formula  symmetry  method  electronic DOS in a window of about ±0.4 eV centered on the Fermi energy [states/eV per atom]
Y10Ga3Sb3  P-62m, No. 189  HSE06  0.456